Simulation summary

Crystal; Space group; Case; Theory; Remark; Result
SiH3SiH2SiH2 on N(CH3)2-precovered (4.0 nm⁻²) Si-terminated tetragonal WSi2(112); -; surface cell area 1.24 nm²; rev-vdW-DF2; this method missed its lab check on clean surfaces; "formation energy ΔEf with respect to gaseous SiH4 and H2 -0.42 eV; ΔΔE_ads vs. clean surface (positive = weaker binding) 0.65 eV"
Co; P63/mmc; step along [0001] on the (10-10) surface, unreconstructed, one layer high; RPBE on rescaled PBEsol geometries; the same calculation in r2SCAN+rVV10 missed its lab check; "step line energy normalised by that of a step running along [-12-10] 1.12; E_step per unit length (extrapolated to L → ∞ from terrace widths L = 3.7–13.5 Å) 119.8 meV/Å"
Al8SbAs7; F-43m; vanadium (V, which isn't a vacancy) on Al's site, an ordered alloy, on the 16e site with 3 As + 1 Sb neighbours at a mean 2.49 Å; DD-RSH-CAM; this method missed its lab check; "highest stable charge state 0.00 e; lowest stable defect charge state -1 e"
interstitial N at the coincidence interface of Si-terminated CoSi2(111) with two sheets of graphene; -; most stable interstitial site that displaces no host atom, one solute atom per 1.10 nm², matched at 3:7 surface cells, rotated by 10.9°, graphene strained by 0.1% and 0.1%; r2SCAN+rVV10; "not checked against measurements; an idealized interface, with no sites tried inside the graphene"; segregation energy from its most stable form, which pushes one Co off its site into an interstice, in bulk CoSi2 (negative if bound) -0.82 eV
dissociation of adsorbed Mo(CH2CHCH2)4 into adsorbed Mo(CH2CHCH2)3(CH2CHCH) and H on CH2CHCH2-precovered Mo(110) (2.9 CH2CHCH2 per nm²); -; surface cell area 1.75 nm²; optB88-vdW//rev-vdW-DF2; "the same calculation in rev-vdW-DF2 missed its lab check on clean surfaces' barriers; the layer rearranges into a higher form than its reference, and a lower one may exist; the search may have missed a lower arrangement of the layer; a lower path may have been missed"; Ea from the adsorbed reactant 0.73 eV
Q³ α-cristobalite SiO2(101) surface (4.9 SiOH nm⁻²); -; "band of the bend of OH bonded to Si (mixed with the Si-O stretch of OH bonded to Si; motion of the slab's own bonds; 2 modes per cell) at the reacting site before the step O-H* + HfI4 → O-HfI3* + HI, cell area 1.6 nm²"; rev-vdW-DF2; such values missed their lab check in r2SCAN+rVV10; harmonic band position averaged over modes with intensities as weights 977 1/cm
hydroxylated m-HfO2(-111) surface with terminal OH, bridging OH and H2O coverages of 2.3, 2.3 and 2.3 nm⁻²; -; "surface Hf atom (bonded to 6 O, and to O of the adsorbate; 1.9 Å below the adsorbate-free surface's top heavy atom) beside intact adsorbed acetic acid, surface concentration Γ = 0.76 nm⁻²"; r2SCAN ΔSCF on r2SCAN+rVV10 geometries; "its lab check passed, but had no case like this; at best metastable, as a reacted form is lower; less sure for a transition metal in a compound"; "Hf 4f7/2 CLS relative to the substrate component 0.37 eV; initial-state contribution to the Hf 4f7/2 core-level shift relative to the substrate peak 0.24 eV; final-state contribution to the Hf 4f7/2 core-level shift relative to the substrate peak 0.13 eV"
hydroxylated (-111) face of monoclinic-phase ZrO2 bearing 4.5 bridging OH groups per square nanometer; -; "C atom (bonded to 3 H and C; one of 4 alike) of intact adsorbed Zr(NEtMe)4, surface concentration Γ = 0.75 nm⁻²"; r2SCAN+rVV10; a bond of the surface opens; "d_min(C–H) 1.08 Å; maximum bond distance r_max(C–H) 1.09 Å; bond length d(C-C) 1.52 Å; height h above the top non-H atom of the adsorbate-free slab 2.6 Å"
wurtzite CdSe (P63mc) with an In-for-Cd substitution level of 2.78%, 4.9×10²⁰ per cm³; -; neutral dopant repeated periodically, cell clamped at the dopant-free r2SCAN+rVV10 lattice, SO coupling ignored; TASK on r2SCAN geometries; "not checked against measurements; the mass is rough, as the band is strongly mixed"; ratio of doped to pristine band group velocity at the Fermi level, with supercell folding corrected for 0.85
hydrogen-terminated germanium (111) with one Ge-H bond per top-layer atom; -; etch step (*Ge)SiHF2 → *GeF + SiHF(g) (SiHF leaving), 1.25 nm² surface cell; HSE06-D3(BJ)//r2SCAN+rVV10 with a CCSD(T) cluster correction; r2SCAN+rVV10 missed its lab check on desorption; rxn energy (to sep. products) 3.61 eV
reaction Sc(Me-amd)Cp2(g) + 27/5 Al(CH3CH(CH2)CH3)3(g) → Al3Sc(s) + 12/5 AlCp(g) + 81/5 CH3C(CH2)CH3(g) + 2 HCN(g) + 53/5 H2(g); -; Me-amd: N,N'-dimethylacetamidinate; ωB97M-V with measured sublimation enthalpies and rev-vdW-DF2's formation energy of the solid; this method missed its lab check; enthalpy change of the reaction at 298 K 18.37 eV
hydroxylated anatase TiO2(001), with 4.7 terminal OH per nm²; -; reaction O-H* + Zr(NMe2)4 → O-Zr(NMe2)3* + HNMe2 (first ligand exchange), 1.28 nm² cell; r2SCAN+rVV10; "this method missed its lab check on barriers; no saddle was found; other bonds change too"; ΔE‡_overall, largest rise from any state to a subsequent one, desorption step included 1.03 eV